First-principles data

compound, symmetry, functional, result
CaNiCuSi2, I-4m2, r²SCAN, orbital-resolved DOS at E_F for Ca 3d (eV⁻¹ per Ca atom) 0.39; orbital-resolved DOS at E_F for Ni 3d (eV⁻¹ per Ni atom) 0.70; orbital-resolved DOS at E_F for Cu 3d (eV⁻¹ per Cu atom) 0.15; orbital-resolved DOS at E_F for Si 3p (eV⁻¹ per Si atom) 0.44
Sc6InSn, P4/mmm, r²SCAN, total magnetic moment per atom 0.57 μB/atom
Ag2ZnAuCl6, P1, r2SCAN+rVV10, density of states effective mass for electrons 15 m_e; CB effective density of states at 300 K 1.4e+21 cm^-3; energy separation to the next conduction band of the same spin 1.34 eV; hole effective mass 13 m_e; density of states effective mass of holes 12 m_e; effective DOS N_v (T = 300 K) 1.1e+21 cm^-3
HfZr2Ni3PdAs4, Pm, r²SCAN, zz component of the Hf electric-field-gradient tensor in its principal axis system -16.1 ×10²¹ V/m²; EFG asymmetry (Hf) 0.82; magnitude of the Hf quadrupole coupling constant 1312 MHz; position of the highest-frequency peak in the hafnium NQR spectrum 261 MHz
Ra3USe7, Imm2, r2SCAN+rVV10, volume per atom 32.5 Å3/atom
La3ZrAl8, R3m, r²SCAN, La 5d PDOS per atom integrated over occupied states 2.5; occupied La 5d band centre relative to E_F -2.12 eV; La 4f PDOS per atom integrated over occupied states 0.2; occupied La 4f band centre relative to E_F -1.40 eV; Zr 4d PDOS per atom integrated over occupied states 3.0; occupied Zr 4d band centre relative to E_F -1.51 eV
Sc4AgAl, C2/m, r²SCAN, E_form -0.23 eV per atom
TiWIr6, P-6m2, r²SCAN, ⟨V_Bader⟩(Ti) 8.3 Å³; ⟨V_Bader⟩(W) 11.9 Å³; ⟨V_Bader⟩(Ir) 15.8 Å³
CrMn2AsN, I-42m, r²SCAN, mean Bader effective charge Q_B of Cr 1.04 e; mean Bader effective charge Q_B of Mn 0.98 e; mean Bader effective charge Q_B of As -1.27 e; mean Bader effective charge Q_B of N -1.73 e
Rb2SiCl5F, I4mm, r2SCAN+rVV10, mean Bader effective charge Q_B of Rb 0.88 e; mean Bader effective charge Q_B of Si 3.00 e; mean Bader effective charge Q_B of Cl -0.77 e; mean Bader effective charge Q_B of F -0.89 e
HfMnRhIr, F-43m, r²SCAN, E_form -0.83 eV per atom
cotunnite-type PbBr2, Pnma, r2SCAN+rVV10, bulk modulus B_0 27 GPa